DFT results

Calculations on a (110) thin film of YZrZn$_{2}$ (about 7 Å thick (on the ordered crystal's own axes), with La for the outermost Y) with HSE06 hybrid DFT yield a work function of 3.14 eV.

Calculations on a neutral selenium antisite on the tellurium site (Se$_{\mathrm{Te}}$) (next to 2 Mo and 1 W) in a sheet of WMo$_{2}$Se$_{3}$Te$_{3}$ (27-atom cell) with vdW-DF-C09 (remark: doubtful) yield an electron affinity of 3.77 eV.

Calculations on the (10$\bar{1}$0) facet of Ti$_{3}$TaSn$_{2}$ (P$\bar{3}$m1) (4.0 Å film) with vdW-DF-C09 yield a work function of 4.17 eV.

With HSE12s, we obtain for substitutional germanium on the indium site (Ge$_{\mathrm{In}}$) in a sheet of indium(II) sulfide (1 in 18) an ionization potential of 4.68 eV.

Calculations on substitutional phosphorus on the sulfur site (P$_{\mathrm{S}}$) (next to 3 Al and 1 Zn) in ZnAl$_{5}$S$_{8}$ (F$\bar{4}$3m) (1 in 32) with r2SCAN meta-GGA yield a lattice constant a of 10.03 Å, a mean distance from the doped site to its 4 nearest neighbours of 2.320 Å and a change in volume per atom of 0.245 %.

With DFT-LDA, we obtain for Cs$_{2}$PdH$_{2}$ (Pnnm) a calculated widest gap near the Fermi level of 1.890 eV and a calculated gap between filled and empty levels of 1.890 eV.

With MACE-MPA-0 (machine-learned potential), we obtain for the (110) facet of ordered W$_{0.25}$Mo$_{0.75}$ (Fm$\bar{3}$m) (8.9 Å film) a surface energy of 2.90 J/m².

With HSE06 hybrid DFT, we obtain for a (10-10) film of LaNi2Ga (about 11 Å thick (on the ordered crystal's own axes)) (remark: doubtful) a density of states within about 0.2 eV of the Fermi level of 0.499 states/eV per atom.

With HSE06 hybrid DFT, we obtain for Sc substituting for Sr in SrZrO3 (Pnma) (1 in 8) a calculated widest gap near the Fermi level of 5.467 eV and a calculated gap between filled and empty levels of 0.000 eV.

Calculations on substitutional cadmium on the magnesium site (Cd$_{\mathrm{Mg}}$) in Mg$_{2}$Pt$_{9}$Sb (P4/mmm) (1 in 8) with r2SCAN meta-GGA yield a substitution energy of 1.60 eV.

Calculations on the (100) facet of La$_{6}$CN$_{2}$ (P$\bar{1}$) (10.7 Å film) with HSE06 hybrid DFT yield a work function of 2.37 eV.

With HSE06 hybrid DFT, we obtain for substitutional phosphorus on the germanium site (P$_{\mathrm{Ge}}$) (site 1 of 6) in SnGe$_{11}$ (P$\bar{4}$m2) (1 in 44) (remark: doubtful) a substitution energy of 0.70 eV.